Computed values

RPBE at r2SCAN's lattice gives C on O's site next to N on O's site in alpha-quartz SiO2 (P3221) (charge +1, C1 symmetry, local vibrational mode: the highest of 2, mainly a stretch of N-C) (remark: its lab check passed, but had no case like this) a harmonic wavenumber of 1372 cm-1.
r2SCAN+rVV10 predicts that the band of the Si-C stretch of CH3 bonded to Si (mixed with the wag of SiH2 bonded to C and Si; one mode per cell) at the reacting site after the step SiH3CH3(g) → SiH2CH3* + H* (at an adatom and the nearest rest atom (bare Si and bare Si)) on clean Si(111)-2×2 with adatoms (in-plane cell area of 1.5 nm²) (remark: the product may have lower forms) has a harmonic wavenumber of 707 cm-1 and a harmonic wavenumber with D in place of H of 630 cm-1.
r2SCAN+rVV10 predicts that a gain peak (mostly the antisymmetric C-H stretch of CH3 bonded to Si) in the infrared difference spectrum (after less before, reacting groups only, field normal to the surface, 20 cm-1 line width) of the step N-H* + SiMe3Cl → N-SiMe3* + HCl on β-Si3N4(0001) with 6.0 NH2 and 6.0 NH per nm² (1.5 nm² cell) (remark: such values missed their lab check in r2SCAN+rVV10; the product may have lower forms) has a harmonic wavenumber of 3091 cm-1.